Computed values

Compound	Symmetry	Case	Functional	Result
Nb5W3	P4/mmm, tetragonal	(110) facet, 4.5-Å-thick slab	HSE06	work function 4.56 eV
BeTe2Zn	P3m1, trigonal	-	HSE12s	calculated band gap 2.54 eV
Al2CuFePt2Ti2	P-4m2, tetragonal	substitutional Li impurity at the Cu site, site fraction 1/4	GGA-PBEsol	density of states within about 0.4 eV of the Fermi level 0.507 states/eV per atom; spin polarisation near the Fermi level 20.49 %; net spin moment of the cell 5.755 μB; largest spin moment on one atom 1.521 μB
Au14MgMn	P4/mmm, tetragonal	neutral Mg-on-Au antisite defect (site 3 of 5), 32-atom supercell	r²SCAN	density of states within about 0.4 eV of the Fermi level 0.291 states/eV per atom; spin polarisation near the Fermi level -7.52 %; net spin moment of the cell 9.247 μB; largest spin moment on one atom 4.471 μB